{"formula": "FeGe2", "sg": "P4/mmm", "xc": "GGA-PBEsol", "volume per atom [Å3/atom]": 14.1}